Ni2Pd4Ge3 in Amm2, -2% biaxial strain in the (001) plane by MACE-MPA-0 (machine-learned potential) -> energy difference ΔE with respect to the unstrained lattice 3.542 meV per atom, average in-plane stress (σxx + σyy)/2 (tensile > 0) -1.822 GPa